## beta-Ga2O3 in C2/m, Zn on Ga's site, charge +1, spin 1, on the Ga site with 4 O at a mean 1.84 Å, about Cs symmetry, nucleus: Ga with 4 O at 1.81 to 1.91 Å, 1.91 Å from the atom with the most spin, mean of 2 alike
r2SCAN on HSE06 geometries results
⁶⁹Ga nuclear quadrupole coupling eQV_zz/h: 27.6 MHz
N↑ − N↓ in the atom's Voronoi cell: -0.006 electrons

## ZnGaInO4 in P2/m, F_O-Li_Zn, Ga and Zn ordered in rows, charge +2, spin 1, on the O site with 3 In and 1 Zn at a mean 2.12 Å, about C1 symmetry, nucleus: Ga with 5 O at 1.85 to 2.09 Å, 1.97 Å from the atom with the most spin, mean of 2 alike
DD-PBE0 on HSE06 geometries results
⁶⁹Ga nuclear quadrupole coupling eQV_zz/h: 22.4 MHz
N↑ − N↓ in the atom's Voronoi cell: -0.010 electrons

## alpha-GaN, Cu_Ga, charge -1, spin 1/2, about Cs symmetry, nucleus: Ga with 4 N at 1.92 to 1.97 Å, 3.14 Å from the atom with the most spin, mean of 2 alike
DD-PBE0 on HSE06 geometries results
⁶⁹Ga nuclear quadrupole coupling eQV_zz/h: -9.22 MHz
N↑ − N↓ in the atom's Voronoi cell: 0.001 electrons